DFT results

Crystal  Symmetry  System  Functional  Remark  A(¹¹B) principal value (smallest in magnitude) [MHz]  Intermediate-magnitude principal value of the ¹¹B hyperfine tensor [MHz]  Principal ¹¹B hyperfine coupling constant with the largest absolute value [MHz]  Core polarisation term of the ¹¹B isotropic HFCC [MHz]
BN  F-43m  C on B's site next to interstitial H, charge -1, spin 1/2, about Cs symmetry, nucleus: B with 4 N at 1.54 to 1.57 Å, 2.43 Å from the atom with the most spin, mean of 2 alike  DFT-HSE06  this charge is never the stable one; in a test radical the isotropic part was over 25% off the all-electron value  14.6  15.7  21.0  -1.59